Simulation summary

With r2SCAN on HSE06 geometries, we obtain for Pt on Al's site in wurtzite AlN in P63mc (charge 0, spin 3/2, about C3v symmetry, nucleus: Al with 4 N at 1.87 to 1.89 Å, 3.1 Å from the atom with the most spin, mean of 3 alike) a quadrupole coupling constant CQ(²⁷Al) of 2.59 MHz and a Voronoi spin population of the atom of 0.008 electrons.
With HSE, we obtain for N_{O}-Ca_{Al} in alpha-aluminium oxide (charge +1, spin 1/2, about C1 symmetry, nucleus: Al with 6 O at 1.83 to 2.01 Å, 2.63 Å from the atom with the most spin) (remark: this charge is never the stable one) a quadrupole coupling constant CQ(²⁷Al) of 1.73 MHz, an electric field gradient asymmetry parameter of 0.34, a Voronoi spin population of the atom of 0.005 electrons, a s-orbital spin population in the atom's PAW sphere of 0.002 electrons, a l = 1 component of the spin population in the atom's PAW sphere of 0.002 electrons and a d-projected spin magnetization within the atom's PAW sphere of 0.001 electrons.